r2SCAN run on tetragonal MnTa5 [No. 123], (110) slab, terminated by MnTa5 over MnTa5 finished: mean of the two principal surface stresses (tension positive) = 3.5 N/m
r2SCAN run on Li2SnF6 [P42/mnm], (101) surface, ending in F over Li finished: mean of the two principal surface stresses (tension positive) = -0.2 N/m
r2SCAN run on orthorhombic GaPdYb [No. 62], (101) slab, terminated by YbPd over Yb finished: mean of the two principal surface stresses (tension positive) = 0.6 N/m
r2SCAN run on LaScSi [I4/mmm], (103) surface, ending in half a plane of Sc over Si finished: mean of the two principal surface stresses (tension positive) = 0.8 N/m
r2SCAN run on rhombohedral Sc3S2 [No. 166], (0001) slab, terminated by Sc over S, Sc and S finished: mean of the two principal surface stresses (tension positive) = 0.5 N/m
r2SCAN run on cubic Tc7U4Ge6 [No. 229], (100) slab, terminated by half a plane of U4Tc2 over Ge finished: mean of the two principal surface stresses (tension positive) = 1.0 N/m
r2SCAN run on B2 WMo [Pm-3m], (111) surface, ending in half a plane of Mo over W finished: mean of the two principal surface stresses (tension positive) = 2.1 N/m
r2SCAN run on hexagonal V5Ge3 [No. 193], (0001) slab, terminated by half a plane of V over V3Ge3 finished: mean of the two principal surface stresses (tension positive) = 2.0 N/m
r2SCAN run on Ni2B [I4/mcm], (110) surface, ending in half a plane of Ni over Ni finished: mean of the two principal surface stresses (tension positive) = 2.5 N/m
r2SCAN run on orthorhombic silver metagermanate (Ag2GeO3) [No. 19], (011) slab, terminated by Ag over half a plane of Ag and O finished: mean of the two principal surface stresses (tension positive) = -0.1 N/m
r2SCAN run on Hf4NbC4 [I4/m], (110) surface, ending in half a plane of Nb over HfC finished: mean of the two principal surface stresses (tension positive) = 0.8 N/m
r2SCAN run on aluminum (Al), (110) slab, terminated by half a plane of Al over Al finished: mean of the two principal surface stresses (tension positive) = 1.0 N/m
r2SCAN run on trigonal RuBiCaO6 [No. 163], (2-1-12) slab, terminated by O over half a plane of CaO2 and O finished: mean of the two principal surface stresses (tension positive) = 0.4 N/m
r2SCAN run on hexagonal scandium oxysulfide (Sc2O2S) [No. 194], (0001) slab, terminated by O over Sc finished: mean of the two principal surface stresses (tension positive) = 5.4 N/m
r2SCAN+rVV10 run on monoclinic Sc4AsTe4 [No. 12], (001) slab, terminated by Te over Sc and Te finished: mean of the two principal surface stresses (tension positive) = 0.3 N/m
r2SCAN run on monoclinic Cr2NiS4 [No. 12], (100) slab, terminated by half a plane of Ni over S finished: mean of the two principal surface stresses (tension positive) = 0.6 N/m
r2SCAN run on rock-salt indium arsenide [No. 225], (110) slab, terminated by InAs over InAs finished: mean of the two principal surface stresses (tension positive) = 1.0 N/m
r2SCAN run on tetragonal Ti3P [No. 86], (001) slab, terminated by Ti (out of TiP) over P (out of TiP) and Ti finished: mean of the two principal surface stresses (tension positive) = 1.0 N/m
r2SCAN+rVV10 run on inverse perovskite PbBa3O, (110) slab, terminated by half a plane of Ba over BaPbO finished: mean of the two principal surface stresses (tension positive) = 0.7 N/m
r2SCAN run on double perovskite strontium copper tungstate, (001) slab, terminated by half a plane of Sr over O finished: mean of the two principal surface stresses (tension positive) = -0.8 N/m
r2SCAN run on tetragonal PtNi4 [No. 87], (121) slab, terminated by PtNi4 over PtNi4 finished: mean of the two principal surface stresses (tension positive) = 2.4 N/m
r2SCAN run on monoclinic sodium tetrahydroxozincate (Na2Zn(OH)4) [No. 14], (001) slab, terminated by H (out of OH) over O, H, Na, O (out of OH) and Zn finished: mean of the two principal surface stresses (tension positive) = 0.1 N/m
r2SCAN run on MoSi [P4/nmm], (100) surface, ending in MoSi over MoSi finished: mean of the two principal surface stresses (tension positive) = 2.3 N/m
r2SCAN+rVV10 run on triclinic Ta2Tl4S11 [No. 2], (001) slab, terminated by Tl over S finished: mean of the two principal surface stresses (tension positive) = 0.1 N/m